Calculations on O substituting for F in CsIF6 [R-3] (1 in 18) with B3PW91 yield a calculated maximum bandgap in the neighbourhood of the Fermi energy of 3.344 eV, a calculated energy separation between the highest filled and lowest empty states of 2.210 eV, a total spin magnetic moment of the cell of 1 μ_B and a largest atomic spin magnetic moment of 0.220 μ_B. With mBEEF, we obtain for stibnite antimony(III) sulfide a calculated maximum bandgap in the neighbourhood of the Fermi energy of 1.526 eV and a calculated energy separation between the highest filled and lowest empty states of 1.526 eV. In experiments on Sb2S3 (Pnma), the band gap is 1.7 eV (antimonite). With vdW-DF3-opt1, we obtain for CaN6 [Fddd] a calculated maximum bandgap in the neighbourhood of the Fermi energy of 3.507 eV and a calculated energy separation between the highest filled and lowest empty states of 3.507 eV. With r²SCAN, we obtain for Cd2OS [Cm] a calculated maximum bandgap in the neighbourhood of the Fermi energy of 0.557 eV and a calculated energy separation between the highest filled and lowest empty states of 0.557 eV. With evGW0@r2SCAN, we obtain for Cl substituting for S in KN2O2SF5 [P21/m] (1 in 4) a calculated maximum bandgap in the neighbourhood of the Fermi energy of 4.898 eV and a calculated energy separation between the highest filled and lowest empty states of 4.898 eV. Calculations on the point defect Cd_In (site 1 of 2) in AlGaIn4As6 [C222] (1 in 8) with r2SCAN+rVV10+SOC yield a calculated maximum bandgap in the neighbourhood of the Fermi energy of 0.348 eV and a calculated energy separation between the highest filled and lowest empty states of 0.000 eV. With LDA, we obtain for Ag4Hg2Sn2S5ClSe2 [Cm] (far pair) a calculated maximum bandgap in the neighbourhood of the Fermi energy of 0.298 eV and a calculated energy separation between the highest filled and lowest empty states of 0.298 eV. With r2SCAN+D3(BJ), we obtain for the point defect Ge_Sn in cadmium tin diphosphide chalcopyrite (1 in 10) a calculated maximum bandgap in the neighbourhood of the Fermi energy of 0.895 eV and a calculated energy separation between the highest filled and lowest empty states of 0.895 eV. Measurements on undoped CdSnP2 (I-42d) find a band gap of 1.14 eV. With TASK, we obtain for the point defect In_Ge in Zn2GeSiN4 [I-4] (1 in 4) a calculated maximum bandgap in the neighbourhood of the Fermi energy of 3.065 eV and a calculated energy separation between the highest filled and lowest empty states of 0.000 eV. With LDA, we obtain for the point defect N_O (site 7 of 7) in calcium manganese diphosphate (CaMnP2O7) [P-1] (1 in 28) a calculated maximum bandgap in the neighbourhood of the Fermi energy of 0.959 eV and a calculated energy separation between the highest filled and lowest empty states of 0.524 eV. With HSE06, we obtain for the point defect Si_In in TlSe-type InKS2 (1 in 8) a calculated maximum bandgap in the neighbourhood of the Fermi energy of 3.046 eV and a calculated energy separation between the highest filled and lowest empty states of 0.000 eV. Calculations on the point defect Ti_In (site 7 of 7) in In7NP3As3 [Imm2] (1 in 14) with PBE0 (remark: doubtful: a hybrid seldom loses a moment, so this one has probably kept a false state from its start) yield a calculated maximum bandgap in the neighbourhood of the Fermi energy of 0.330 eV, a calculated energy separation between the highest filled and lowest empty states of 0.000 eV, a total spin magnetic moment of the cell of 0.000 μ_B and a largest atomic spin magnetic moment of 0.000 μ_B.